Computed values

bare α-Al2O3(0001), F atom (bonded to Si; one of 2 alike) of intact adsorbed SiF4, coverage 0.73 per nm²
functional: r²SCAN on r²SCAN+rVV10 geometries
remark: partly dissociated, with a bond stretched by over 18%; a bond of the surface opens
ground-state Bader charge of F: -0.82 e
Bader charge of F with the core hole (hole charge included): 0.01 e
extra electrons in the adsorbate's Bader volumes with the core hole relative to the ground state (overestimate of charge transfer): 0.13

alpha-calcium fluoride, fluorine interstitial, q = -1
functional: DFT (r2SCAN)
Q_F (Bader, single atom at r = 0.0 Å from the defect centre): -0.84 e
q_Bader(F) averaged over 8 atoms 2.5 Å from the defect center: -0.84 e
q_Bader(Ca) averaged over 6 atoms 2.6 Å from the defect center: 1.70 e
Q_F (Bader, single atom at r = 4.5 Å from the defect centre): -0.85 e